{"formula": "(Li, Nb)-codoped GaN in the rocksalt structure (12.5% and 12.5% of cation sites, respectively)", "case": "zero stress, one Ga36Li6Nb6N48 special quasirandom structure (SQS)", "xc": "LDA", "remark": "not checked against measurements", "lattice constant a [Å]": 4.223}
{"formula": "dissociation of adsorbed cyclo[CH2CH2CH2CH2CH2CH2] into cyclo[CH2CH2CH2CH2CH2CH]* and H* on Mo(321)", "xc": "r2SCAN+rVV10//rev-vdW-DF2", "remark": "not checked against measurements", "reaction energy (each species adsorbed separately) [eV]": -0.92}
{"formula": "a-SiO2 (4.1 OH/nm²)", "case": "O atom (in C5H13O2Si; bonded to C and Si; accepting an H bond from O; one of 2 alike) of the adsorbed product of the step O-H* + Si(nPr)(OMe)3 → O-Si(nPr)(OMe)2* + MeOH, coverage = 0.69/nm2", "xc": "r2SCAN ΔSCF on r2SCAN+rVV10 geometries", "remark": "not checked against measurements; one small patch, and a learned potential made the glass; the surface is metastable, as it has a lower form; the product may have lower forms", "core-level O 1s binding-energy shift (relative to O bonded to C and Si in gaseous Si(nPr)(OMe)3) [eV]": 0.73, "initial-state part of the O 1s shift (relative to O bonded to C and Si in gaseous Si(nPr)(OMe)3) [eV]": 1.46, "final-state (screening) part of the O 1s shift (relative to O bonded to C and Si in gaseous Si(nPr)(OMe)3) [eV]": -0.73}
{"formula": "fluorinated In2O3(111) in the bixbyite structure, with 3.4 bridging F nm⁻², after replacing 0.6 O nm⁻² by 2 F each", "case": "surface unit cell of 1.78 nm²", "xc": "HSE06//r2SCAN+rVV10", "shift of the vacuum level from the unmodified surface (against the potential deep in the slab) [eV]": 0.01}
{"formula": "hafnium zirconate", "sg": "#7", "case": "(C_O–N_O) defect complex, polar orthorhombic phase, Hf and Zr in alternate (001) planes, charge +3, on the O site with 2 Hf at 2.04 to 2.13 Å and 1 Zr at 2.17 Å and the O site with 2 Hf at 2.13 to 2.25 Å and 2 Zr at 2.13 to 2.26 Å, atom: N with 1 C at 1.31 Å, 2 Hf at 2.22 to 2.45 Å and 2 Zr at 2.27 to 2.64 Å, part of the defect", "xc": "r2SCAN ΔSCF", "remark": "such values missed their lab check", "core-level N 1s binding-energy shift (relative to N on O's site at charge -1) [eV]": 3.30, "initial-state part of the N 1s shift (relative to N on O's site at charge -1) [eV]": 2.92, "final-state (screening) part of the N 1s shift (relative to N on O's site at charge -1) [eV]": 0.38}
{"formula": "HfO2 (Pca2₁)", "case": "variable-cell relaxation to zero stress", "xc": "r2SCAN+rVV10", "volume per cation site [Å³]": 33.10, "mean polar displacement of the anions from their fluorite sites [Å]": 0.286}
{"formula": "Li–Xe pair (neutral atoms, isolated)", "case": "energies in the center-of-mass system, collision at zero impact parameter, lowest state found", "xc": "scalar-relativistic ωB97M-V", "remark": "not checked against measurements", "distance of closest approach (at 1 eV) [Å]": 2.174, "distance of closest approach (at 3 eV) [Å]": 1.832, "distance of closest approach (at 10 eV) [Å]": 1.475, "distance of closest approach (at 30 eV) [Å]": 1.136, "distance of closest approach (at 100 eV) [Å]": 0.795, "distance of closest approach (at 300 eV) [Å]": 0.555}
{"formula": "Ge–Si bond cleavage in Ge(SiH3)(OH)2-SiH3 (a cluster model of SiGe) by aqueous F⁻ in the presence of NH4⁺", "case": "3 extra explicit H2O, [preassociated etchant] = 1 M, associative mechanism", "xc": "B3LYP-D4/C-PCM", "remark": "this method missed its lab check; ωB97M-V's barriers for Ge and SiGe are far above those from measured etch rates", "Gibbs energy rise at 25 °C (between the two points that set ωB97M-V's barrier) [kJ/mol]": 143.2}